Q: What does DFT (r2SCAN) give for cubic AlCuPtPd (No. 216)?
A: The color coordinate L* is 80, the CIE a* is 0.00, the color parameter b* is 10 and the chroma in the CIE L*a*b* colour space is 10.

Task: estimate the DFT (r2SCAN) result for monoclinic WCuO3F2 (No. 11).
Answer: Vzz(F) 10.0 ×10²¹ V/m² and EFG asymmetry parameter η at the F site 0.66

Q: What does r²SCAN shifted to the HSE06 gap give for orthorhombic OsSrK2O5 (No. 71)?
A: The n(0) is 2.29, the high-frequency dielectric constant ε∞ is 5.25, the RI at 589 nm is 2.92, the double refraction at long wavelengths is 0.398, the Δn(589 nm) is 1.610 and the direct optical absorption onset E_onset at 1 μm⁻¹ is 1.55 eV.

Q: What does hybrid DFT (HSE06) give for tetragonal MnRb4S4 (No. 137)?
A: The theoretical band gap is 0.74 eV.

Q: What does DFT (r2SCAN) give for hexagonal RhAgSe2 (No. 194)?
A: The m*_DOS (electrons) is 0.86 m₀, the effective density of states at the conduction band edge at 300 K is 2e+19 cm^-3, the energy of the next conduction band above the lowest one is 1.07 eV, the effective hole mass is 1.8 m₀, the valence-band density-of-states effective mass is 5.3 m₀ and the effective density of states in the valence band at 300 K is 3.1e+20 cm^-3.

Task: estimate the DFT (r2SCAN) result for TaNb2Sn (P4/mmm).
Answer: Nb quadrupolar coupling magnitude 49.1 MHz, Nb NQR frequency ν_NQR (highest line) 8.18 MHz, Vzz(Sn) -2.80 ×10²¹ V/m² and EFG asymmetry parameter η at the Sn site 0.00

Task: estimate the r²SCAN+U result for CoGaCrO4 (P4122).
Answer: 3d-projected electron count per Cr site in the occupied bands 4.1, normalized first moment of the occupied Cr 3d projected density of states about the VBM -2.36 eV, 2p-projected electron count per O site in the occupied bands 5.1 and normalized first moment of the occupied O 2p projected density of states about the VBM -3.74 eV

Task: estimate the DFT (r2SCAN) result for monoclinic MoW3Ta6 (No. 11).
Answer: 5d-projected electron count per Ta site in the occupied bands 4.0, band center ε_5d − EF of occupied Ta states -2.02 eV, 5d-projected electron count per W site in the occupied bands 5.0, band center ε_5d − EF of occupied W states -2.03 eV, 4d-projected electron count per Mo site in the occupied bands 5.3 and band center ε_4d − EF of occupied Mo states -1.93 eV

Task: estimate the DFT (r2SCAN) result for Ag2AuZn6 (C2/m).
Answer: ε″ (interband, 3 eV) 10 and ε″ (interband, 5 eV) 3.4

Q: What does DFT (r2SCAN) give for tetragonal In3MgY4 (No. 139)?
A: The free-carrier plasma frequency is 2.92 eV, the √⟨v_F²⟩ is 4.08 ×10⁵ m/s, the λ × ρ0 is 25.2 ×10⁻¹⁶ Ω m², the minimum plasma frequency is 2.67 eV, the maximum plasma frequency is 3.03 eV and the best-axis ρλ is 23.5 ×10⁻¹⁶ Ω m².

Task: estimate the r²SCAN+U result for orthorhombic CoLa3O7 (No. 63).
Answer: partial DOS of La 5d states at EF per eV and La atom 0.012, partial DOS of La 4f states at EF per eV and La atom 0.015, partial DOS of Co 3d states at EF per eV and Co atom 0.20 and partial DOS of O 2p states at EF per eV and O atom 0.26

Q: What does DFT (r2SCAN) give for cubic NiYbH3 (No. 221)?
A: The mean atomic volume is 8.5 Å^3/atom.

Q: What does r²SCAN+rVV10 give for monoclinic C15H12BrClN2O3 (No. 9)?
A: The E_f is -0.16 eV atom⁻¹.

Task: estimate the hybrid DFT (HSE06) result for orthorhombic KSrPO4 (potassium strontium phosphate) (No. 62).
Answer: theoretical band gap 7.10 eV

Q: What does r²SCAN+U give for Sr2LaMoO6 (C2/m)?
A: The elastic stiffness constant C46 is -14.3 GPa.

Task: estimate the hybrid DFT (HSE06) result for monoclinic TiNb2O7 (titanium niobium oxide) (No. 8).
Answer: theoretical minimum direct band gap 2.79 eV and theoretical electronic band gap Eg with SOC included 2.79 eV

Task: estimate the r²SCAN+U result for tetragonal NiK4O4 (No. 137).
Answer: Vzz(K) 1.81 ×10²¹ V/m², EFG asymmetry parameter η at the K site 0.63, K quadrupolar coupling magnitude 2.64 MHz, K NQR frequency ν_NQR (highest line) 1.40 MHz, Vzz(Ni) -13.0 ×10²¹ V/m² and EFG asymmetry parameter η at the Ni site 0.00

Q: What does DFT (r2SCAN) give for tetragonal Pd6TiZr (No. 123)?
A: The Vzz(Zr) is 0.10 ×10²¹ V/m², the EFG asymmetry parameter η at the Zr site is 0.00, the Zr quadrupolar coupling magnitude is 0.446 MHz, the Zr NQR frequency ν_NQR (highest line) is 0.134 MHz, the Vzz(Ti) is 0.93 ×10²¹ V/m² and the EFG asymmetry parameter η at the Ti site is 0.00.

Q: What does r²SCAN+rVV10 give for monoclinic HfPu2Rb2Se6 (No. 12)?
A: The effective mass of electrons along the crystallographic b axis is 5.8 m₀ and the effective mass of electrons along the crystallographic a axis is 13 m₀.

Q: What does DFT (r2SCAN) give for tetragonal Pd12Y3La (No. 123)?
A: The color coordinate L* is 75, the CIE a* is -1, the color parameter b* is -7 and the chroma in the CIE L*a*b* colour space is 7.

Q: What does DFT (r2SCAN) give for cubic AlOsRuTa (No. 216)?
A: The 5d-projected electron count per Ta site in the occupied bands is 3.7, the band center ε_5d − EF of occupied Ta states is -3.81 eV, the 4d-projected electron count per Ru site in the occupied bands is 7.4, the band center ε_4d − EF of occupied Ru states is -3.12 eV, the 5d-projected electron count per Os site in the occupied bands is 7.1 and the band center ε_5d − EF of occupied Os states is -3.25 eV.

Q: What does DFT (r2SCAN) give for monoclinic Au5Mg (No. 12)?
A: The elastic stiffness constant C44 is 32.8 GPa, the elastic stiffness constant C55 is 21.0 GPa, the elastic stiffness constant C66 is 38.0 GPa, the elastic stiffness constant C15 is 1.7 GPa, the elastic stiffness constant C25 is -4.5 GPa and the elastic stiffness constant C35 is -3.7 GPa.

Q: What does DFT (r2SCAN) give for monoclinic Rh2SiSb (No. 11)?
A: The shear modulus is 78.2 GPa, the modulus of elasticity is 203 GPa, the Poisson ratio is 0.30, the density ρ is 9.01 g/cm³, the bulk modulus is 168 GPa and the universal anisotropy factor AU is 0.49.

Q: What does r²SCAN+U give for orthorhombic VCaO3 (No. 62)?
A: The shear modulus is 100 GPa, the modulus of elasticity is 255 GPa, the Poisson ratio is 0.27, the density ρ is 4.29 g/cm³, the bulk modulus is 185 GPa and the universal anisotropy factor AU is 0.12.
Experimentally, VCaO3 (Pnma) has a density of 4.291 g/cm³ (perovskite type, X-ray cell volume).